Calculations on the point defect Zr_Ti (14-fold site) in Ti3Mo2Ni (P4/mmm, #123) (16.7% Zr-doped) with r2SCAN meta-GGA yield an a of 3.164 Å, a c of 9.272 Å, a mean dopant-site bond length (CN = 14) of 2.915 Å and a relative change in mean atomic volume of 3.445 %.
With r2SCAN meta-GGA, we obtain for Ga4Al2P4SbAs (Cmmm) a density of 4.979 g/cc, an average distance from each atom to its closest neighbor of 2.538 Å, an a of 5.270 Å, a unit-cell edge length b of 15.65 Å, a c of 5.284 Å and an As–neighbour distance averaged over the 6 closest atoms of 2.649 Å.
With DFT (PBEsol), we obtain for Zr3Ni4Si2 (P-62m, #189) (remark: without LO-TO splitting) a highest Γ-point phonon frequency of 391 cm-1.
With DFT (PBEsol), we obtain for MgIn2SnO6 (R3, #146) an electron effective mass of 0.22 m0.
Calculations on Ti5SeS3 (Cm, #8) with PET-OMAD-S (machine-learned potential) yield an aggregate shear-wave velocity VS of 3.447 km/s and an elastic-constant Debye temperature TD of 449.4 K.
With DFT (PBEsol), we obtain for Y2Sc2O (P4/mmm, #123) an average DOS within approximately ±0.4 eV of the Fermi level of 1.100 states/eV per atom.
Calculations on VW3O8 (Immm, #71) with r2SCAN meta-GGA yield an E_f of -2.24 eV/atom.
Calculations on the (10-11) surface plane of Co5Ge3 (P63/mcm, #193) (5.6 Å thick layer) with HSE06 hybrid DFT yield a net spin moment of 1.09 μB per atom.